Calculated properties

HSE gives Cd substituting for Mg in BaMgPdZn [R3m] (1 in 8) a density of states within about 0.4 eV of the Fermi energy of 0.464 states/eV per atom.
LDA gives Ca2NiAgC [P4/mmm] a density of states within about 0.4 eV of the Fermi energy of 0.399 states/eV per atom.